fluorinated monoclinic ZrO2(-111), with 18.0 F per nm², reaction Zr(THF)* + THF(g) → Zr(THF)2* at a top Zr atom (originally bonded to 6 F; already out on the surface, 6.4 Å from its lattice site), in a rebuilt form of the surface, 1.33 nm² cell | RPBE//r2SCAN+rVV10 (remark: not checked against measurements; includes a rearrangement of the surface; the last uptake includes an O atom's return to its site; the surface has many rebuilt forms, and lower ones may exist; the surface is metastable, as it has a lower form) | reaction energy of the ligand's uptake -0.39 eV
MgCl2(10-14), reaction Mg* + CNCH3(g) → Mg(CNCH3)* at a top Mg atom (originally bonded to 5 Cl), 1.56 nm² cell | rev-vdW-DF2//r2SCAN+rVV10 (remark: not checked against measurements) | reaction energy of the ligand's uptake -0.84 eV
β-ZrF<sub>4</sub>(100) with one extra ZrF<sub>4</sub> unit, reaction ZrI* + F* + HI(g) → ZrI2* + HF(g) at the added Zr atom (originally bonded to 6 F), 1.54 nm² cell | HSE06-D3(BJ)//r2SCAN+rVV10 (remark: not checked against measurements) | reaction energy of the ligand's uptake 0.21 eV
α-AlF<sub>3</sub>(01-12) plus one AlF<sub>3</sub> unit, reaction Al(acnac)* + F* + Hacnac(g) → Al(acnac)2* + HF(g) (acnac = 4-iminopent-2-en-2-olate) at the added Al atom (originally bonded to 5 F), 1.92 nm² cell | rev-vdW-DF2//r2SCAN+rVV10 (remark: not checked against measurements; a state may be metastable) | reaction energy of the ligand's uptake -0.49 eV
(10-10) facet of LaCl<sub>3</sub>, reaction La(NMe2)* + Cl* + HNMe2(g) → La(NMe2)2* + HCl(g) at a top La atom (originally bonded to 8 Cl), 1.96 nm² cell | HSE06-D3(BJ)//r2SCAN+rVV10 (remark: not checked against measurements) | reaction energy of the ligand's uptake 1.58 eV
ZrF<sub>4</sub> (β polymorph), (100) surface, reaction Zr* + F* + CH3COOH(g) → Zr(CH3COO)* + HF(g) at a top Zr atom (originally bonded to 6 F), 1.54 nm² cell | ωB97M-V//r2SCAN+rVV10 (remark: not checked against measurements) | reaction energy of the ligand's uptake -0.74 eV
(111) facet of SrF<sub>2</sub>, reaction Sr(CH3COO)* + F* + CH3COOH(g) → Sr(CH3COO)2* + HF(g) at a top Sr atom (originally bonded to 7 F), 1.29 nm² cell | rev-vdW-DF2//r2SCAN+rVV10 (remark: not checked against measurements) | reaction energy of the ligand's uptake 0.14 eV
CdF2(111), reaction Cd* + F* + Zn(C2H5)2(g) → Cd(C2H5)* + ZnF(C2H5)(g) at a top Cd atom (originally bonded to 7 F), 1.50 nm² cell | RPBE//r2SCAN+rVV10 (remark: not checked against measurements; a state may be metastable) | reaction energy of the ligand's uptake 0.85 eV
(001) facet of CuCl<sub>2</sub>, reaction Cu(acnac)* + Cl* + Hacnac(g) → Cu(acnac)2* + HCl(g) (acnac = 4-iminopent-2-en-2-olate) at a top Cu atom (originally bonded to 4 Cl), 1.67 nm² cell | rev-vdW-DF2//r2SCAN+rVV10 (remark: not checked against measurements; a lower magnetic state may exist; a state is an ion pair, not a neutral adsorbed molecule; a state may be metastable; an electron also moves, which the equation doesn't show; its electronic state is in doubt) | reaction energy of the ligand's uptake -0.07 eV
bare bixbyite Sc2O3(111), reaction Sc* + H(Me2amd)(g) → Sc(Me2amd)* + H* (on O) (Me2amd = N,N'-dimethylacetamidinate) at a top Sc atom (originally bonded to 5 O), 1.67 nm² cell | HSE06-D3(BJ)//r2SCAN+rVV10 (remark: not checked against measurements; a state may be metastable) | reaction energy of the ligand's uptake -1.88 eV
(111) facet of BaF<sub>2</sub>, reaction Ba* + F* + H2(g) → BaH* + HF(g) at a top Ba atom (originally bonded to 7 F), 1.48 nm² cell | HSE06-D3(BJ)//r2SCAN+rVV10 (remark: not checked against measurements) | reaction energy of the ligand's uptake 2.29 eV
fluorinated β-Ga<sub>2</sub>O<sub>3</sub>(010) with 11.6 F/nm², reaction Ga(THF)* + THF(g) → Ga(THF)2* at a top Ga atom (originally bonded to 3 F and 2 O), 1.37 nm² cell | ωB97M-V//r2SCAN+rVV10 (remark: not checked against measurements; a state may be metastable; the surface is metastable, as it has a lower form) | reaction energy of the ligand's uptake -0.11 eV
ScF<sub>3</sub> (100) facet at its site of sixfold coordination, reaction Sc* + CO(g) → Sc(CO)* at a top Sc atom (originally bonded to 6 F), 1.62 nm² cell | r2SCAN+rVV10 (remark: not checked against measurements; a state may be metastable) | reaction energy of the ligand's uptake -0.37 eV
NiCl2(10-14) with one added NiCl2 unit, reaction Ni* + Cl* + H(Me2amd)(g) → Ni(Me2amd)* + HCl(g) (Me2amd = N,N'-dimethylacetamidinate) at the added Ni atom (originally bonded to 4 Cl), 1.44 nm² cell | RPBE//r2SCAN+rVV10 (remark: not checked against measurements; its electronic state is in doubt) | reaction energy of the ligand's uptake 0.12 eV
(100) facet of HfF<sub>4</sub>, reaction Hf* + F* + H2O(g) → Hf(OH)* + HF(g) at a top Hf atom (originally bonded to 6 F), 1.52 nm² cell | HSE06-D3(BJ)//r2SCAN+rVV10 (remark: not checked against measurements) | reaction energy of the ligand's uptake 0.15 eV
GaF<sub>3</sub> (01-12) facet at its site of sixfold coordination, reaction Ga(acac)2* + F* + Sn(acac)2(g) → Ga(acac)3* + SnF(acac)(g) at a top Ga atom (originally bonded to 6 F), 2.01 nm² cell | rev-vdW-DF2//r2SCAN+rVV10 (remark: not checked against measurements; a state may be metastable) | reaction energy of the ligand's uptake 0.77 eV